Simulation summary

Within RPBE//rev-vdW-DF2, the reaction Ir(C2H4)2(acac)(g) + 3 (CH3)2NNH2(g) → Ir(s) + 3 CH3NCH2(g) + 2 C2H4(g) + 3 HCN(g) + 2 CO(g) + 13/2 H2(g) (acac: acetylacetonate) (remark: this method missed its lab check, putting depositions too far uphill) is found to have a reaction energy (electronic) of 6.44 eV, a ΔG$_{rxn}$ (200 °C, each gas at 1 bar) of -4.30 eV, a ΔG$_{rxn}$ (300 °C, each gas at 1 bar) of -6.12 eV and a ΔG$_{rxn}$ (400 °C, each gas at 1 bar) of -7.95 eV.

Within rev-vdW-DF2, the reaction Mo((CH3)3CN)2Cl2(g) + 9 H2O2(g) → Mo(s) + 2 CH3CN(g) + 4 CO(g) + 2 HCl(g) + 14 H2O(g) (remark: this method missed its lab check, putting depositions too far uphill) is found to have a reaction energy (electronic) of -18.48 eV, a ΔG$_{rxn}$ (200 °C, each gas at 1 bar) of -27.84 eV, a ΔG$_{rxn}$ (300 °C, each gas at 1 bar) of -29.61 eV and a ΔG$_{rxn}$ (400 °C, each gas at 1 bar) of -31.35 eV.